r2SCAN run on antiperovskite Ti3InC (space group Pm-3m) finished: rms displacement along one axis at 298 K (Ti) = 0.071 Å, rms displacement along one axis at 298 K (In) = 0.070 Å, rms displacement along one axis at 298 K (C) = 0.066 Å
r2SCAN run on pyrite-type SiN₂ finished: rms displacement along one axis at 298 K (Si) = 0.042 Å, rms displacement along one axis at 298 K (N) = 0.046 Å